Computed values

crystal; case; theory; remark; enthalpy relative to the separated reactants at 298 K [kJ mol⁻¹]
the product complex of the gas-phase protolysis Sb(N(CH3)2)3 + HI → Sb(N(CH3)2)2I + HN(CH3)2; singlet; PBE0-D3(BJ)//ωB97X-D3(BJ); not checked against measurements; -138.6
gas-phase adduct of Ti(CH3)Cl3 with CH3OH preceding protonolysis to Ti(CH3O)Cl3 and CH4; S = 0; PW6B95-D3(BJ)//ωB97X-D3(BJ); not checked against measurements; -42.5
reactant complex of the gas-phase reaction HfCp2Cl2 + Si(NH2)4 → Hf(NH2)CpCl2 + Si(NH2)3(cyclo[CHCHCHCHCH]); "singlet; second reactant: a molecular model of an amino group; surface modeled: silicon nitride"; PBE0-D3(BJ)//ωB97X-D3(BJ); not checked against measurements; -29.0
the reactant complex of the gas-phase protolysis MoO2(OH)Br + H2O → MoO2(OH)2 + HBr; singlet; PBE0-D3(BJ)//ωB97X-D3(BJ); not checked against measurements; -35.7
intermediate of the gas-phase ligand exchange Ir(acac)(CO)2 + GeH4 → IrH(CO)2 + GeH3OC(CH3)(CHC(CH3)(O)); "singlet, whose only reacting bonds are the old Ir-O and the new Ir-H, off the path; acac: acetylacetonate"; r2SCAN-D4//ωB97X-D3(BJ); not checked against measurements; -30.4
intermediate of the gas-phase ligand exchange Hf(N(CH3)2)4 + SiH2Cl2 → Hf(N(CH3)2)3Cl + SiH2ClN(CH3)2; singlet state, after bond formation but before bond cleavage; r2SCAN-D4//ωB97X-D3(BJ); not checked against measurements; -51.0
pre-reactive complex in the gas-phase reaction of Ti(CH3)Cl3 with HN(CH3)2 forming Ti(N(CH3)2)Cl3 and CH4; S = 0; PBE0-D3(BJ)//ωB97X-D3(BJ); not checked against measurements; -70.2
reactant complex (RC) of the oxidative addition Ru(CO)3(g) + HBr(g) → RuHBr(CO)3(g); S = 0; r2SCAN-D4//ωB97X-D3(BJ); not checked against measurements; -79.0
reactant complex of the gas-phase reaction Hf(CH3)2Cp2 + HOSiH2OSiH2OH → Hf(OSiH2OSiH2OH)(CH3)Cp2 + CH4; "singlet; path: direct proton transfer from the second OH; second reactant: a molecular model of a pair of neighbouring silanols; surface modeled: silica"; PBE0-D3(BJ)//ωB97X-D3(BJ); not checked against measurements; -29.8
gas-phase adduct of Ti(NH2)3F with NH3 preceding protonolysis to Ti(NH2)4 and HF; S = 0; r2SCAN-D4//ωB97X-D3(BJ); not checked against measurements; -36.2
reactant complex of the gas-phase ligand exchange Ir(CH2CHCHCH2)Cp + Al(CH3)3 → Ir(CH2CHCHCH2)(CH3) + Al(CH3)2Cp; S = 0; PBE0-D3(BJ)//ωB97X-D3(BJ); not checked against measurements; -56.0
product complex (PC) for InF2I + HI → InFI2 + HF (protolysis, gas phase); S = 0; ωB97M-V//ωB97X-D3(BJ); not checked against measurements; -137.7
the reactant complex of the gas-phase abstraction Ti(N(CH3)2)2Cl2 + NH2 → Ti(CH3NCH2)(N(CH3)2)Cl2 + NH3; doublet; r2SCAN-D4//ωB97X-D3(BJ); not checked against measurements; -48.1
intermediate in the gas-phase ligand-exchange reaction RuOF4 + Al(CH3)2Cl → RuOClF3 + Al(CH3)2F; singlet state, after bond formation but before bond cleavage; r2SCAN-D4//ωB97X-D3(BJ); not checked against measurements; -120.8
gas-phase adduct of TaFI4 with HF preceding protonolysis to TaF2I3 and HI; S = 0; PW6B95-D3(BJ)//ωB97X-D3(BJ); not checked against measurements; -22.6
gas-phase adduct of Ti(NH2)2F2 with NH3 preceding protonolysis to Ti(NH2)3F and HF; S = 0; PW6B95-D3(BJ)//ωB97X-D3(BJ); not checked against measurements; -48.2